Relaxed structures from a DFT study of NH2 adsorbed on bare GaP(110)

They can include metastable forms and reference structures, such as a clean host or a free molecule. Learned potentials proposed many of the starting structures, and made any amorphous part.

A slab (Ga30H2NP30, net moment 1 μB), relaxed in r2SCAN+rVV10 with the first 24 atoms held:
63
Lattice="11.5331 0 0 0 10.8735 0 0 0 25" pbc="T T F"
P 1.923 1.507 5
P 5.767 1.509 5
P 9.61 1.507 5
P 1.922 6.945 5.001
P 5.767 6.945 5
P 9.611 6.945 5.001
Ga 0 0.376 5.609
Ga 3.845 0.375 5.609
Ga 7.688 0.375 5.609
Ga 0 5.812 5.609
Ga 3.845 5.813 5.609
Ga 7.689 5.813 5.609
Ga 1.923 2.694 7.054
Ga 5.767 2.695 7.055
Ga 9.611 2.694 7.054
P 0 4.058 7.123
P 3.844 4.06 7.124
P 7.689 4.06 7.124
Ga 1.922 8.131 7.055
Ga 5.767 8.131 7.055
Ga 9.611 8.131 7.055
P 0 9.496 7.125
P 3.844 9.496 7.125
P 7.689 9.496 7.125
P 1.926 1.359 9.015
P 5.768 1.376 9.042
P 9.61 1.373 9.044
Ga 0.003 5.444 9.045
Ga 3.851 5.441 9.049
Ga 7.686 5.437 9.047
P 9.607 6.817 9.043
Ga 11.528 10.87 9.043
P 1.927 6.824 9.051
P 5.768 6.828 9.055
Ga 3.857 10.867 9.063
Ga 7.685 10.867 9.056
P 7.685 4.038 10.95
Ga 1.936 2.694 10.967
Ga 5.765 2.654 11.048
Ga 9.615 2.695 11.022
P 3.858 4.046 10.963
P 0.009 4.051 10.962
Ga 1.956 8.145 11.043
Ga 9.593 8.125 11.034
P 3.841 9.549 10.996
P 7.682 9.507 10.995
P 11.528 9.473 10.954
Ga 5.746 8.144 11.057
Ga 11.454 0.349 12.464
Ga 7.69 0.394 12.522
Ga 0.002 5.809 12.472
Ga 3.866 5.8 12.478
Ga 7.691 5.786 12.462
P 1.975 1.298 12.853
Ga 4.09 10.867 12.965
P 9.614 1.536 13.106
P 5.808 1.554 13.117
P 1.933 6.923 13.082
P 5.785 6.925 13.096
P 9.61 6.927 13.083
H 3.324 9.004 14.445
N 4.059 9.696 14.381
H 4.324 10.018 15.302

A slab (Ga30H2NP30, net moment 1 μB), relaxed in r2SCAN+rVV10 with the first 24 atoms held:
63
Lattice="11.5331 0 0 0 10.8735 0 0 0 25" pbc="T T F"
P 1.923 1.507 5
P 5.767 1.509 5
P 9.61 1.507 5
P 1.922 6.945 5.001
P 5.767 6.945 5
P 9.611 6.945 5.001
Ga 0 0.376 5.609
Ga 3.845 0.375 5.609
Ga 7.688 0.375 5.609
Ga 0 5.812 5.609
Ga 3.845 5.813 5.609
Ga 7.689 5.813 5.609
Ga 1.923 2.694 7.054
Ga 5.767 2.695 7.055
Ga 9.611 2.694 7.054
P 0 4.058 7.123
P 3.844 4.06 7.124
P 7.689 4.06 7.124
Ga 1.922 8.131 7.055
Ga 5.767 8.131 7.055
Ga 9.611 8.131 7.055
P 0 9.496 7.125
P 3.844 9.496 7.125
P 7.689 9.496 7.125
Ga 7.701 0.004 9.036
P 1.922 1.378 9.047
P 5.759 1.35 9.012
Ga 0.001 5.434 9.049
Ga 7.693 5.449 9.046
P 1.918 6.821 9.049
P 9.618 6.824 9.047
P 9.615 1.383 9.053
Ga 3.84 5.44 9.052
P 5.766 6.822 9.054
Ga 0.004 10.872 9.055
Ga 3.825 10.858 9.066
Ga 5.768 2.712 10.918
Ga 9.618 2.71 11.035
P 3.835 4.046 10.982
P 0.019 4.05 10.969
P 7.69 4.063 10.967
Ga 1.943 8.15 11.03
Ga 5.728 8.147 11.041
Ga 9.626 8.136 11.037
P 0.007 9.517 10.995
P 3.84 9.54 10.998
P 7.688 9.49 10.952
Ga 1.931 2.638 11.064
Ga 7.831 0.34 12.465
Ga 0.026 0.396 12.534
Ga 0 5.811 12.474
Ga 3.84 5.828 12.475
Ga 7.677 5.812 12.485
P 5.736 1.3 12.837
Ga 3.701 10.849 12.972
P 1.921 1.525 13.138
P 9.637 1.548 13.131
P 9.607 6.939 13.089
P 1.917 6.951 13.086
P 5.762 6.952 13.095
N 5.923 2.46 14.098
H 5.053 2.943 14.295
H 6.276 2.067 14.962

A slab (Ga30H2NP30, net moment 1 μB), relaxed in r2SCAN+rVV10 with the first 24 atoms held:
63
Lattice="11.5331 0 0 0 10.8735 0 0 0 25" pbc="T T F"
P 1.923 1.507 5
P 5.767 1.509 5
P 9.61 1.507 5
P 1.922 6.945 5.001
P 5.767 6.945 5
P 9.611 6.945 5.001
Ga 0 0.376 5.609
Ga 3.845 0.375 5.609
Ga 7.688 0.375 5.609
Ga 0 5.812 5.609
Ga 3.845 5.813 5.609
Ga 7.689 5.813 5.609
Ga 1.923 2.694 7.054
Ga 5.767 2.695 7.055
Ga 9.611 2.694 7.054
P 0 4.058 7.123
P 3.844 4.06 7.124
P 7.689 4.06 7.124
Ga 1.922 8.131 7.055
Ga 5.767 8.131 7.055
Ga 9.611 8.131 7.055
P 0 9.496 7.125
P 3.844 9.496 7.125
P 7.689 9.496 7.125
P 1.925 1.359 9.015
P 5.768 1.377 9.042
P 9.61 1.373 9.044
Ga 0.003 5.444 9.045
Ga 3.85 5.441 9.049
Ga 7.686 5.437 9.047
P 9.607 6.817 9.044
Ga 11.528 10.869 9.043
P 1.926 6.824 9.051
P 5.768 6.827 9.053
Ga 3.856 10.868 9.063
Ga 7.684 10.867 9.056
Ga 1.934 2.692 10.967
Ga 5.763 2.655 11.049
Ga 9.614 2.696 11.022
P 3.855 4.045 10.963
P 7.684 4.038 10.95
P 0.008 4.051 10.961
Ga 1.955 8.144 11.043
Ga 9.592 8.126 11.035
P 3.841 9.547 10.994
P 7.681 9.507 10.995
P 11.528 9.474 10.955
Ga 5.746 8.142 11.055
Ga 7.687 0.394 12.522
Ga 11.454 0.351 12.464
Ga 0 5.809 12.472
Ga 3.864 5.8 12.478
Ga 7.69 5.786 12.462
P 1.973 1.303 12.858
Ga 4.087 10.866 12.962
P 9.612 1.536 13.105
P 5.804 1.554 13.118
P 1.93 6.923 13.082
P 5.783 6.924 13.093
P 9.608 6.927 13.083
H 3.316 9.003 14.444
N 4.05 9.697 14.378
H 4.327 10.01 15.297

A slab (Ga30H2NP30, net moment 1 μB), relaxed in r2SCAN+rVV10 with the first 24 atoms held:
63
Lattice="11.5331 0 0 0 10.8735 0 0 0 25" pbc="T T F"
P 1.923 1.507 5
P 5.767 1.509 5
P 9.61 1.507 5
P 1.922 6.945 5.001
P 5.767 6.945 5
P 9.611 6.945 5.001
Ga 0 0.376 5.609
Ga 3.845 0.375 5.609
Ga 7.688 0.375 5.609
Ga 0 5.812 5.609
Ga 3.845 5.813 5.609
Ga 7.689 5.813 5.609
Ga 1.923 2.694 7.054
Ga 5.767 2.695 7.055
Ga 9.611 2.694 7.054
P 0 4.058 7.123
P 3.844 4.06 7.124
P 7.689 4.06 7.124
Ga 1.922 8.131 7.055
Ga 5.767 8.131 7.055
Ga 9.611 8.131 7.055
P 0 9.496 7.125
P 3.844 9.496 7.125
P 7.689 9.496 7.125
P 5.769 1.346 9.033
P 1.918 1.37 9.013
Ga 3.883 5.47 9.015
Ga 11.492 5.458 9.016
P 1.919 6.79 9.018
P 9.611 1.368 9.059
Ga 7.688 5.412 9.086
P 9.593 6.838 9.055
P 5.784 6.852 9.068
Ga 3.832 10.866 9.07
Ga 7.702 10.858 9.054
Ga 11.529 10.861 9.067
Ga 1.924 2.794 10.885
P 3.887 4.068 10.892
P 11.484 4.056 10.891
Ga 5.747 2.635 11.02
P 7.699 3.981 11.023
Ga 1.899 8.093 10.985
P 0.042 9.543 11.006
P 3.791 9.527 11.018
P 7.703 9.479 10.981
Ga 9.64 2.591 11.111
Ga 5.742 8.161 11.086
Ga 9.66 8.154 11.053
Ga 3.87 5.768 12.443
Ga 11.505 5.75 12.443
Ga 7.693 5.791 12.478
Ga 7.815 0.301 12.567
Ga 3.197 0.108 12.796
Ga 0.263 0.228 12.805
P 5.637 1.11 12.861
P 1.86 1.944 12.991
P 1.918 6.839 13.022
P 5.764 6.914 13.106
P 9.62 6.918 13.088
P 9.717 1.407 13.195
N 1.726 10.053 13.906
H 1.696 9.031 13.964
H 1.76 10.414 14.857
